According to binary-encounter-Bethe (BEB) theory on G0W0 levels//ωB97X-D3(BJ), gaseous AlH(NiPr2) (name: (diisopropylamido)hydridoaluminium) (remark: not checked against measurements) has an electron energy at the peak of the ionization cross section of 69 eV.

At the binary-encounter-Bethe (BEB) theory on G0W0 levels//ωB97X-D3(BJ) level, gaseous PbOF2 (name: difluorooxolead) (remark: not checked against measurements; too low, as an outer core shell is left out) shows an electron energy at the peak of the ionization cross section of 96 eV.

According to binary-encounter-Bethe (BEB) theory on G0W0 levels//ωB97X-D3(BJ), gaseous PCl2(NHMe) (name: dichloro(methylamino)phosphine) (remark: not checked against measurements) has an electron energy at the peak of the ionization cross section of 69 eV.

At the binary-encounter-Bethe (BEB) theory on G0W0 levels//ωB97X-D3(BJ) level, gaseous BCl2(hfac) (name: dichloro(hexafluoroacetylacetonato)borane) (remark: not checked against measurements) shows an electron energy at the peak of the ionization cross section of 94 eV.

At the binary-encounter-Bethe (BEB) theory on G0W0 levels//ωB97X-D3(BJ) level, gaseous Hdmap (name: 1-dimethylamino-2-propanol) (remark: not checked against measurements) shows an electron energy at the peak of the ionization cross section of 78 eV.

At the binary-encounter-Bethe (BEB) theory on G0W0 levels//ωB97X-D3(BJ) level, gaseous HONO (name: nitrous acid) (remark: not checked against measurements) shows an electron energy at the peak of the ionization cross section of 100 eV.

At the binary-encounter-Bethe (BEB) theory on G0W0 levels//ωB97X-D3(BJ) level, gaseous AsHEt (name: ethylhydridoarsenic) (remark: not checked against measurements) shows an electron energy at the peak of the ionization cross section of 64 eV.

At the binary-encounter-Bethe (BEB) theory on G0W0 levels//ωB97X-D3(BJ) level, gaseous CH2BrI (name: bromoiodomethane) (remark: not checked against measurements) shows an electron energy at the peak of the ionization cross section of 60 eV.

According to binary-encounter-Bethe (BEB) theory on G0W0 levels//ωB97X-D3(BJ), gaseous Ga(MeCp)Me (name: methyl(methylcyclopentadienyl)gallium) (remark: not checked against measurements) has an electron energy at the peak of the ionization cross section of 70 eV.

According to binary-encounter-Bethe (BEB) theory on G0W0 levels//ωB97X-D3(BJ), gaseous InBr3 (name: indium tribromide) (remark: not checked against measurements) has an electron energy at the peak of the ionization cross section of 64 eV.

According to binary-encounter-Bethe (BEB) theory on G0W0 levels//ωB97X-D3(BJ), gaseous BMeCl2 (name: dichloro(methyl)borane) (remark: not checked against measurements) has an electron energy at the peak of the ionization cross section of 70 eV.

At the binary-encounter-Bethe (BEB) theory on G0W0 levels//ωB97X-D3(BJ) level, gaseous c-C4H2F6 (name: 1,1,2,2,3,3-hexafluorocyclobutane) (remark: not checked against measurements) shows an electron energy at the peak of the ionization cross section of 111 eV.

According to binary-encounter-Bethe (BEB) theory on G0W0 levels//ωB97X-D3(BJ), gaseous H2NCH2CH2NH2 (name: ethylenediamine) (remark: not checked against measurements) has an electron energy at the peak of the ionization cross section of 76 eV.

At the binary-encounter-Bethe (BEB) theory on G0W0 levels//ωB97X-D3(BJ) level, gaseous CN (name: cyano radical) (remark: not checked against measurements) shows an electron energy at the peak of the ionization cross section of 86 eV.

At the binary-encounter-Bethe (BEB) theory on G0W0 levels//ωB97X-D3(BJ) level, gaseous In(SH) (name: (sulfanyl)indium) (remark: not checked against measurements) shows an electron energy at the peak of the ionization cross section of 60 eV.